r2SCAN on r2SCAN+rVV10 geometries gives a freestanding (110)-oriented tetragonal ZrO₂ (P42/nmc) thin film with a thickness of 2 cation layers (indexed on a 3.6 × 3.6 × 5.2 Å cell, with 2 H2O taken up on each face per 26 Å² cell) (remark: not checked against measurements; sensitive to the arrangement of H) an absolute value of the vacuum-level discontinuity across the film of 0.01 eV.
RPBE//rev-vdW-DF2 predicts that NH₃* → NH₂* + H* on Rh(111) already carrying 6.0 × 10¹⁴ NH/cm² (1.01 nm² cell) (remark: not checked against measurements) has a reaction energy relative to isolated adsorbed species, without coadsorbate interactions of 0.38 eV.
DD-r2SCAN predicts that Co at an interstitial site (Coᵢ) in 4H-silicon carbide (net spin 2 μB at charge +1 and 1 μB at charge 0, in a metastable form at charge +1) (remark: one charge is never the lowest (negative U); from an extrapolated curve; such barriers missed their lab check, and real ones can be far lower) has a classical barrier to electron trapping by the defect in charge state +1, from configuration-coordinate curves of 1.29 eV and a hole capture barrier E_b (classical, CCD, initial charge state q = 0) of 1.30 eV.
r2SCAN meta-GGA predicts that a free-standing [0001] NW (diameter 1.07 nm) of tantalum nitride (TaN) (P6̄m2) (24 atoms per repeat, as Ta12N12) has a proportion of bulk bonds up to 2.67 Å long missing from the unrelaxed as-cut structure of 17 % and a fraction of undercoordinated atoms in the ideal bulk-cut structure of 50 %.
HSE06 on r2SCAN geometries gives an In atom (bonded to 6 O; 2.79 Å from the defect) at interstitial H (charge +1; as a hydroxyl; nearest metals Zn at 2.5 Å, Ga at 2.7 Å, In at 2.8 Å, Zn at 2.9 Å and Zn at 3.0 Å) in a-InGaZnO₄ at a low density of 5.53 g/cm³ (remark: such values missed their lab check, which had only other elements; a learned potential made the glass) a quadrupole coupling constant C_Q of ¹¹⁵In of -253 MHz.
transition-state theory on ωB97M-V//r2SCAN+rVV10 predicts that tetrakis(tert-butoxo)hafnium adsorbed on a full inhibitor layer of acetylacetone (enol) (bound by Hacac + OH* → C5H7O2* + H2O; 3.3 per nm²) on amorphous HfO2 with 6.7 OH per nm² (1.19 nm² cell, gas at 10 Pa) (remark: not checked against measurements; crowded by its periodic images; one patch of a glass that a learned potential made; with estimated vibrations) has a base-10 logarithm of the equilibrium fractional coverage of the intact adsorbate at 250 °C, without reactions of -6.4.
RPBE ΔSCF on r2SCAN+rVV10 geometries gives an O atom (in C5MoO5; bonded to C; O-C 1.13 Å) of reacted Mo(CO)6 (split into C5MoO5 (on Ir and O) and CO (on Ir)) on 0.25 ML O(fcc)/Ir(111)-(2×2) (coverage 0.98 per nm²) (remark: its lab check passed, but had no case like this; other products may be lower; a charge-transfer final state, so the main line may lie higher) an O 1s core-level binding energy relative to E_F (calibrated against one experimental peak) of 532.62 eV.
RPBE on rescaled r2SCAN geometries gives phosphorus trapped by the copper vacancy in copper dialuminide (CuAl₂) (I4/mcm) (remark: not checked against measurements) a common logarithm of the vacancy content per matrix atom that puts half of the P in P–vacancy complexes at 100 °C of -15.4, a common logarithm of the vacancy content per matrix atom that puts half of the P in P–vacancy complexes at 400 °C of -8.7 and a common logarithm of the vacancy content per matrix atom that puts half of the P in P–vacancy complexes at 800 °C of -5.6.
ωB97M-V//ωB97X-D3(BJ) predicts that gaseous Ag(PF3) (name: (trifluorophosphine)silver) has an Ag(5s) character of the attached electron's orbital at the anion's equilibrium geometry of 80 %, a P(3p) character of the attached electron's orbital at the anion's equilibrium geometry of 10 % and a root-mean-square radius of the excess electron's orbital at the optimized anion geometry of 2.3 Å.
PBE0-D3(BJ)//ωB97X-D3(BJ) gives the gas-phase dissociative ionization e⁻ + RuMeCl3 → RuCl3⁺ + CH3 + 2 e⁻ (remark: not checked against measurements; a ground state's spin is unsure) a 0 K thermochemical limit for the reaction of 11.47 eV.
transition-state theory on PBEsol predicts that a Ru(0001) B step with a triangular microfacet, Al at every third edge position and a single Ru adatom at it (remark: the same calculation in r2SCAN+rVV10 missed its lab check on barriers; functionals disagree on its spin; the added element's arrangement is assumed) has a per-path rate constant for hopping along the foot of the step at 25 °C of 0.092 s⁻¹, a per-path rate constant for hopping along the foot of the step at 100 °C of 41 s⁻¹, a per-path rate constant for hopping along the foot of the step at 250 °C of 44000 s⁻¹ and a per-path rate constant for hopping along the foot of the step at 400 °C of 2.1e+06 s⁻¹.
PBEsol on r2SCAN geometries predicts that Cu diffusion via vacancies in Ti₂AlC (P6₃/mmc) (on Al's site, paired with a vacancy of Al) (remark: not checked against measurements; activation energies built on it missed their lab check) has a migration energy in the (001) plane of 0.93 eV and a highest saddle-point energy for solute jumps, relative to the most stable solute–vacancy pair of 0.38 eV.
r2SCAN molecular dynamics predicts that a PKA on the O sublattice of alumina (Al₂O₃) (corundum structure, bonded to 4 Al, 190-atom cell at 0 K, kicked along [-0.57 1 -0.43 -0.25], 48° from pointing at a bonded neighbour, on a line that passes 1.1 Å from the O atom 4.5 Å ahead, one trajectory after a recoil of 32.6 eV) has an E_pot(t = 2.84 fs) − E_pot(perfect crystal) of 2.98 eV, an E_pot(t = 3.99 fs) − E_pot(perfect crystal) of 5.52 eV, an E_pot(t = 5.77 fs) − E_pot(perfect crystal) of 10.04 eV, an E_pot(t = 8.39 fs) − E_pot(perfect crystal) of 15.07 eV, an E_pot(t = 12.33 fs) − E_pot(perfect crystal) of 15.70 eV and an E_pot(t = 19.06 fs) − E_pot(perfect crystal) of 16.95 eV.
RPBE on r2SCAN geometries gives Al on Ta's site in TaB2 (P6/mmm) (remark: not checked against measurements) a solution energy of Al relative to bulk Al and bulk Ta of 1.99 eV.
r2SCAN on r2SCAN+rVV10 geometries predicts that the reaction La-O + NH3 → La-NH2 + H-O of one molecule with one La-O bond in LaAlO₃ in non-crystalline form (at one 2.37 Å bond picked for a low product, with the attacked La bonded to 6 O, and the leaving O to 4 La at angles of 96°, 115° and 138° to the bond) (remark: the same calculation in r2SCAN+rVV10 missed its lab check on reaction energies; a learned potential made the glass; other bonds change too; the search is unsure in glasses with a metal; the attacked bond doesn't fully break) has a reaction energy ΔE referenced to the isolated molecule and the bare glass, negative if favorable of -0.48 eV.
r2SCAN+rVV10 gives AlN(0001) with a mixed termination of 75% Al–NH₂ and 25% Al–NH₃ (1.00 nm² cell) (remark: the polar slab has an unscreened field) an E_v of the slab's upper half relative to E_vac of -5.17 eV and a vacuum-referenced CBM projected on the upper half of the slab of -0.79 eV.
PBEsol (partly with r2SCAN force constants) + T-matrix and Boltzmann transport predicts that N-site S (S(N)) in beta-silicon nitride (2c (on the threefold axis) N site, charge +1, no free-carrier scattering, 1e20 defects/cm³, averaged over directions) (remark: the same calculation in r2SCAN missed its lab check on dopants that give free carriers; the defect's scattering is probably a little low; this method makes the pure crystal's conductivity far too high; a defect's relative effect may be much too large) has a κ_L reduction at 300 K of 39 %.
r2SCAN+rVV10//rev-vdW-DF2 predicts that cyclo[CH(CH2CH3)CH2CH2CH2CH2] adsorbed on Al-terminated RuAl(100) (remark: the same calculation in rev-vdW-DF2 missed its lab check on binding energies) has a G_ads (harmonic), 10 Pa, 200 °C of 0.66 eV, a G_ads (harmonic), 10 Pa, 300 °C of 0.91 eV and a G_ads (harmonic), 10 Pa, 400 °C of 1.16 eV.
ωB97M-V/C-PCM//B3LYP-D4 predicts that the aqueous cleavage of the Ge-Si bond of GeH(GeH3)(SiH3)-SiH3 (a cluster model of SiGe) by F⁻ (3 further explicit waters, etchant at 1 mol/L, direct path with no adduct) (remark: this method missed its lab check; the change with temperature is unreliable; ωB97M-V's barriers for Ge and SiGe are far above those from measured etch rates) has a per-bond log10 TST rate (rate in s⁻¹) for 1 M etchant at T = 80 °C of -15.1.
B2GP-PLYP-D3(BJ)//ωB97X-D3(BJ) gives Cl atom loss from gaseous C₂F₅Cl to form C₂F₅ (parent molecule: chloropentafluoroethane) (remark: not checked against measurements) a bond strength (BDE, 0 K) of 3.49 eV.
r2SCAN+rVV10 predicts that a C atom (bonded to H and 2 C; C-C 1.35 to 1.50 Å) of gaseous 1-ethylcyclopentadiene (EtCpH) (isolated molecule) has a length of the C–H bond of 1.08 Å.
CCSD(T)//PBE0-D3(BJ) predicts that the gas-phase reaction [Sn(OMe)2]2 → 2 Sn(OMe)2 (remark: not checked against measurements) has a 298 K dissociation enthalpy of 171.6 kJ mol⁻¹.
HSE06 hybrid DFT predicts that wurtzite ZnO containing 41.7 at.% cadmium relative to total cations (stress-free, one quasi-random Zn28Cd20O48 cell) (remark: the same calculation in r2SCAN+rVV10 missed its lab check) has an ε_∞ perpendicular to c of 4.13 and a high-frequency dielectric constant parallel to the c axis of 4.20.
HSE06-D3(BJ)//r2SCAN+rVV10 with a CCSD(T) cluster correction gives the etch step (*Si)2(*SiF)Si• + F2(g) → (*Si)2(*SiF)SiF + F(g) (the dangling bond taking F from F2) on silicon (100)-(2×1) with a single fluorine on each dimer atom (1.18 nm² cell) (remark: not checked against measurements; other bonds change too; the path was followed in a higher electronic state) a final-state energy before desorption, relative to the separated reactants of -7.72 eV and an energy to desorb the gaseous product of 3.53 eV.
HISS gives the H interstitial near the amorphous HfO₂/monolayer MoS₂ interface (4.3 Å into the amorphous HfO2 from interface 1, bonded to 1 Hf + 1 O at charge +1, bonded to 2 Hf at charge -1, Fermi level at the VBM of monolayer MoS2, against H2 molecules) (remark: one site in one model; its depth differs with its charge; not checked against measurements) a formation energy (q = -1) of 3.61 eV.
RPBE//r2SCAN+rVV10 predicts that the etch step (*O)3SiBr + HF(g) → (*O)2SiBrF + *OH (HF breaking the Si-O back bond) on (101) surface of α-cristobalite SiO₂ with a single-silanol density of 4.9 nm⁻² (1.63 nm² cell) (remark: r2SCAN+rVV10 missed its lab check on barriers) has a forward barrier from the adsorbed state of 1.68 eV, an energy of the transition state with respect to the infinitely separated reactants of 1.36 eV, an E_a (reverse) of 0.02 eV and an overall activation energy (maximum energy increase from any state to any subsequent state) of 1.71 eV.
transition-state theory on r2SCAN-D4//PBE0-D3(BJ) gives the gas-phase reaction Mo(iPr-amd)3 + NH3 → Mo(NH2)(iPr-amd)2 + HiPr-amd (iPr-amd: N,N'-diisopropylacetamidinato) (remark: not checked against measurements; the saddle lies below the separated products; a ground state's spin is unsure; the barrier from the reactants' complex may be much higher) a log10 of the effective first-order rate constant in s⁻¹ for 100 Pa of coreactant at 200 °C of -1.1, a log10 of the effective first-order rate constant in s⁻¹ for 100 Pa of coreactant at 300 °C of 0.5 and a log10 of the effective first-order rate constant in s⁻¹ for 100 Pa of coreactant at 400 °C of 0.7.
DD-RSH-CAM gives Cr at an interstitial site (Crᵢ) in tungstenite (tungsten disulfide) (P6₃/mmc) a nearest-neighbour distance d_NN of Cr (neighbour: S), charge +2 of 2.44 Å, a nearest-neighbour distance d_NN of Cr (neighbour: S), charge +1 of 2.48 Å and a nearest-neighbour distance d_NN of Cr (neighbour: S), charge 0 of 2.48 Å.
r2SCAN-D4//PBE0-D3(BJ) predicts that the gas-phase reaction CH2CHOH → CH2CO + H2 (remark: the same calculation in ωB97M-V missed its lab check on main-group barriers) has an Eyring activation enthalpy at 298 K (single step) of 325.0 kJ mol⁻¹.
ωB97M-V//ωB97X-D3(BJ) predicts that the gas-phase dissociation SiMe2(nBu)⁺ → SiMe(nBu) + CH3⁺ (remark: not checked against measurements) has a fragmentation energy at 0 K of 6.74 eV.
HSE06 on r2SCAN+rVV10 geometries predicts that a free-standing (100) film of 5 cation layers cut from brookite (Pbca) TiO2 (indexed on a 9.2 × 5.4 × 5.1 Å cell, bare) (remark: not checked against measurements; the k-mesh can miss a band edge) has an ionisation energy I measured to the upper of the slab's two vacuum levels of 8.98 eV, a surface ionization potential on the side where the vacuum level lies lower of 8.81 eV, a χ (face with higher E_vac) of 5.13 eV, an electron affinity of the surface with the lower vacuum level of 4.97 eV and a computed energy band gap (counting any surface states) of 3.84 eV.
r2SCAN-D4//ωB97X-D3(BJ) gives gaseous MoOBr2 (name: dibromooxomolybdenum) (remark: the singlet is spin-contaminated, so the true gap is probably about twice this) an E(singlet) − E(triplet) of 0.18 eV.